Crystal & Space group & Case & Method & Remark & Excess energy per unit surface area vs. the bulk and free H$_{2}$ molecules [J m⁻²] \\
\hline
4H-germanium & - & (10$\bar{1}$1) facet, film thickness: 10.9 Å, termination: H & PET-MAD-S 1.6 (machine-learned potential) & - & 0.484 \\
silicon & P2$_{1}$/m & (110) facet, film thickness: 9.7 Å, termination: H & GGA-PBEsol & - & 0.113 \\
SnGe$_{2}$ & Imma & (100) facet, film thickness: 8.4 Å, termination: H & MACE-MPA-0 (machine-learned potential) & - & 0.288 \\
SiSn & Pnnm & (001) facet, film thickness: 10.6 Å, termination: H & LAK & doubtful: it includes the strain energy of another functional's geometry & 0.211 \\
SnGe5 & Cmc21 & (100) surface, 12.3 Å film, hydrogen-capped & vdW-DF-C09 & doubtful: it includes the strain energy of another functional's geometry & 0.403 \\
SnSiGe$_{2}$ & Imm2 & (010) facet, film thickness: 13.6 Å, termination: H & HSE06 & doubtful: it includes the strain energy of another functional's geometry & 0.301 \\
Sn$_{3}$Ge$_{2}$Si & I$\bar{4}$m2 & (100) facet, film thickness: 4.3 Å, termination: H & LDA & doubtful: it includes the strain energy of another functional's geometry & 0.204 \\
SnGe & Pmma & (001) facet, film thickness: 6.2 Å, termination: H & PET-OMat-S (machine-learned potential) & - & 0.676 \\
SnGe3 & Pmm2 & (110) surface, 10.6 Å film, hydrogen-capped & r²SCAN & - & 0.442 \\
Ge3Si2C & I-4m2 & (100) surface, 3.7 Å film, hydrogen-capped & LDA & doubtful: it includes the strain energy of another functional's geometry & -0.148 \\
GeSi$_{5}$ & R32 & (10$\bar{1}$1) facet, film thickness: 11.1 Å, termination: H & GGA-PBEsol & - & 0.298 \\
Ge$_{3}$Si & I$\bar{4}$2d & (110) facet, film thickness: 11.9 Å, termination: H & r2SCAN+D3(BJ) & - & 0.409 \\